First-principles data

[PBEsol on HSE06 geometries] baddeleyite-type HfO2, Ta_Hf-N_i complex, charge +1, spin 1/2, about C1 symmetry, nucleus: O with 1 N at 1.34 Å, 1 Ta at 2.03 Å and 2 Hf at 2.53 to 2.73 Å, part of the defect, 1.34 Å from the atom with the most spin (remark: this charge is never the stable one): ¹⁷O isotropic hyperfine coupling constant = -14.9 MHz, anisotropic ¹⁷O hyperfine coupling constant b (A∥ = a + 2b) = -57.8 MHz, e²qQ/h for ¹⁷O = -8.17 MHz, net unpaired spin inside the atomic Voronoi polyhedron = 0.323 electrons